hydroxylated monoclinic HfO2(001), with 7.6 bridging OH per nm², F atom (in ClF2; bonded to Cl) of reacted ClF3 (split into ClF2 (on Hf and O) and F (on Hf)), coverage 0.95 per nm² | HSE06 ΔSCF on r2SCAN+rVV10 geometries (remark: not checked against measurements; other products may be lower; less sure, as electrons probably drifted into a level that the hole pulls down) | core-level F 1s binding-energy shift relative to F bonded to Cl in gaseous ClF3, a mean over 3 such atoms: -1.66 eV
hydroxyl-covered (0001) face of alpha-Al2O3 bearing 15.3 bridged OH groups per square nanometre, F atom (bonded to P) of intact adsorbed PF5, adsorbed at a surface density of 0.73 × 10¹⁴ per cm² | PBEsol ΔSCF on r2SCAN+rVV10 geometries (remark: not checked against measurements; at best metastable, as a reacted form is lower; a bond of the surface opens) | core-level F 1s binding-energy shift relative to F bonded to P in gaseous PF5, a mean over 5 such atoms: -3.90 eV
OH-terminated α-cristobalite SiO2(101) bearing 4.9 single Si–OH groups per square nanometer, F atom (in a molecule with no bond to the surface; bonded to I; F-I 1.89 Å; one of 4 alike) of intact adsorbed IF5, adsorbed at a surface density of 0.61 × 10¹⁴ per cm² | PBEsol ΔSCF on r2SCAN+rVV10 geometries (remark: not checked against measurements) | ΔBE F 1s vs. gaseous IF5 reference (F bonded to I, r(F–I) 1.89 Å): -1.26 eV
fluorinated wurtzite ZnO(10-10) with 11.9 F per nm², F atom (in F6W; bonded to W; one of 2 alike) of reacted WF6 (split into F5W (on O and Zn) and F (on Zn)), adsorbed at a surface density of 0.75 × 10¹⁴ per cm² | PBEsol ΔSCF on r2SCAN+rVV10 geometries (remark: not checked against measurements; the surface is metastable, as it has a lower form; other products may be lower; less sure, as electrons probably drifted into a level that the hole pulls down) | F 1s binding energy minus that of F bonded to W in gaseous WF6: -1.43 eV